(110) CsNa2Bi surface in Fm-3m, cubic, thickness t = 11.5 Å by WC (remark: doubtful: it includes the strain energy of another functional's geometry) → surface energy 0.17 J/m²
Zn3Si3WO12 in R3, rhombohedral, Ga replacing Zn (Ga_Zn), sublattice concentration 1/6 by DFT (r2SCAN) → ΔE_sub 1.02 eV
SrIr2O6 in P-31m, trigonal by DFT-LDA → density of states within about 0.4 eV of the Fermi energy 0.810 states/eV per atom, maximum spin magnetic moment on a single atom 0.000 μB
ordered Pt5In0.5Ga2.5 in P2/m, monoclinic by GAM → density of states within about 0.4 eV of the Fermi energy 0.334 states/eV per atom, alloy formation enthalpy from the Pbam parent compounds Pt5Ga3 and Pt5In3 25.56 meV per atom
Ir3Co4 in R-3m, rhombohedral by DFT-LDA → total magnetic moment per atom 0.92 μB/atom
CuTeSeCl in P21/c, monoclinic, 2D sheet, layer number N = 1 by rVV10 → effective mass of electrons 1.39 mₑ
MoN in P31c, As substituting for Mo (site 1 of 2), 1 in 24 by DFT (PBEsol) → ΔE_sub 4.43 eV
K2AgAuS2 in C2/m, (010) surface, 6.3 Å film by PET-MAD-S 1.6 (machine-learned potential) → surface energy 0.20 J/m²